First-principles data

Within r2SCAN+rVV10, BaSrTeS (R3m) is found to have a G of 24.5 GPa, a tensile modulus of 61.3 GPa, a Poisson's ratio ν of 0.25, a crystal density of 4.61 g/cm3, a K of 40.9 GPa and an elastic anisotropy (universal index) of 0.89.
CrAl2 (Pnma) was studied in DFT-r2SCAN, where its G equals 72.8 GPa, its tensile modulus equals 176 GPa, its Poisson's ratio ν equals 0.21, its crystal density equals 3.97 g/cm3, its K equals 100 GPa and its elastic anisotropy (universal index) equals 0.60.
Ca2AuZnN (P2_1/m) was studied in DFT-r2SCAN, where its G equals 26.4 GPa, its tensile modulus equals 69.4 GPa, its Poisson's ratio ν equals 0.31, its crystal density equals 6.16 g/cm3, its K equals 62.0 GPa and its elastic anisotropy (universal index) equals 0.87.
Hf4CrZn3 (P4/mmm) was studied in DFT-r2SCAN, where its G equals 58.2 GPa, its tensile modulus equals 151 GPa, its Poisson's ratio ν equals 0.30, its crystal density equals 11.4 g/cm3, its K equals 125 GPa and its elastic anisotropy (universal index) equals 1.6.
La4Te2SeS (P2/m) was studied in r2SCAN+rVV10, where its G equals 33.1 GPa, its tensile modulus equals 85.6 GPa, its Poisson's ratio ν equals 0.29, its crystal density equals 6.35 g/cm3, its K equals 68.6 GPa and its elastic anisotropy (universal index) equals 2.9.
Ni2RhGe (Fmmm) was studied in DFT-r2SCAN, where its G equals 79.8 GPa, its tensile modulus equals 213 GPa, its Poisson's ratio ν equals 0.33, its crystal density equals 10 g/cm3, its K equals 215 GPa and its elastic anisotropy (universal index) equals 0.48.
SrMgZnF6 (P-31c) was studied in DFT-r2SCAN, where its G equals 29.8 GPa, its tensile modulus equals 78.8 GPa, its Poisson's ratio ν equals 0.32, its crystal density equals 3.87 g/cm3, its K equals 73.2 GPa and its elastic anisotropy (universal index) equals 1.1.
Within DFT-r2SCAN, Y3Rh2B2N3 (I4/mmm) is found to have a G of 100 GPa, a tensile modulus of 257 GPa, a Poisson's ratio ν of 0.28, a crystal density of 6.78 g/cm3, a K of 191 GPa and an elastic anisotropy (universal index) of 0.19.
Ba2Zn4AlGe3 (P-4m2) was studied in DFT-r2SCAN, where its G equals 34.5 GPa, its tensile modulus equals 86.9 GPa, its Poisson's ratio ν equals 0.26, its crystal density equals 6.00 g/cm3, its K equals 59.7 GPa and its elastic anisotropy (universal index) equals 0.11.
Within DFT-r2SCAN, CaMgF4 (C2/c) is found to have a G of 43.2 GPa, a tensile modulus of 111 GPa, a Poisson's ratio ν of 0.28, a crystal density of 3.18 g/cm3, a K of 84.3 GPa and an elastic anisotropy (universal index) of 0.16.
Within DFT-r2SCAN, Cu2NiS3 (Cc) is found to have a G of 25.3 GPa, a tensile modulus of 69.4 GPa, a Poisson's ratio ν of 0.37, a crystal density of 4.61 g/cm3, a K of 89.6 GPa and an elastic anisotropy (universal index) of 0.93.
Rb2O2 (Immm) was studied in DFT-r2SCAN, where its G equals 11.0 GPa, its tensile modulus equals 29.3 GPa, its Poisson's ratio ν equals 0.34, its crystal density equals 3.81 g/cm3, its K equals 29.5 GPa and its elastic anisotropy (universal index) equals 0.63. In experiments on it, the density is 3.8 g/cm³ (orthorhombic, 298 K).
Within DFT-r2SCAN, Sc2WRu5Si2 (P4/mbm) is found to have a G of 119 GPa, a tensile modulus of 305 GPa, a Poisson's ratio ν of 0.28, a crystal density of 9.21 g/cm3, a K of 228 GPa and an elastic anisotropy (universal index) of 0.09.
Within r2SCAN+rVV10, 1T-Gd2CCl2 is found to have a G of 23.0 GPa, a tensile modulus of 58.0 GPa, a Poisson's ratio ν of 0.26, a crystal density of 5.88 g/cm3, a K of 32.7 GPa and an elastic anisotropy (universal index) of 4.0.
La3MgZn (Cmcm) was studied in DFT-r2SCAN, where its G equals 22.4 GPa, its tensile modulus equals 55.1 GPa, its Poisson's ratio ν equals 0.23, its crystal density equals 5.47 g/cm3, its K equals 33.6 GPa and its elastic anisotropy (universal index) equals 0.80.
Rb2AuO2 (I4/mmm) was studied in r2SCAN+rVV10, where its G equals 13.2 GPa, its tensile modulus equals 34.8 GPa, its Poisson's ratio ν equals 0.32, its crystal density equals 5.76 g/cm3, its K equals 31.0 GPa and its elastic anisotropy (universal index) equals 1.3.